Calculated properties

TM gives tetragonal GaZrSi$_{2}$ (I4/mmm) an electronic density of states near the Fermi level (within about 0.2 eV) of 0.543 states/eV per atom and an average electron speed at the Fermi level of 4.888 10⁵ m/s. r2SCAN predicts that orthorhombic IrMn$_{2}$B$_{2}$ (Cmmm) has an electronic density of states near the Fermi level (within about 0.2 eV) of 0.398 states/eV per atom, a spin polarization around the Fermi energy of 26.98 % and a largest single-site spin moment (m$_{max}$) of 3.077 Bohr magnetons. r2SCAN gives monoclinic WOBr$_{2}$I$_{2}$ (C2/m) an electronic density of states near the Fermi level (within about 0.2 eV) of 0.087 states/eV per atom. BLYP predicts that tetragonal ZnNi$_{2}$Sc$_{3}$ (P4/mmm) has an electronic density of states near the Fermi level (within about 0.2 eV) of 0.774 states/eV per atom.